Computed values

KNaZn2P2 (P-3m1, #164) / r2SCAN / lattice constant a 4.031 Å / cell parameter along the c axis 9.314 Å / mass density 3.228 g cm⁻³ / average nearest-neighbor distance 2.644 Å
YAgS2 (P2/m, #10) / PBEsol / lattice constant a 6.483 Å / unit-cell edge length b 3.997 Å / cell parameter along the c axis 6.888 Å / mass density 4.856 g cm⁻³ / average nearest-neighbor distance 2.545 Å / lattice parameter β (conventional cell) 91.13 deg